First-principles data

MgCdHg2Te4 (P-42m, tetragonal) by r2SCAN0 -> theoretical width of the largest electronic gap close to EF 1.847 eV, theoretical energy gap between occupied and unoccupied states 1.847 eV
Co3C2Se2O10 (C2/m) by evGW0@r2SCAN -> theoretical width of the largest electronic gap close to EF 3.474 eV, theoretical energy gap between occupied and unoccupied states 3.474 eV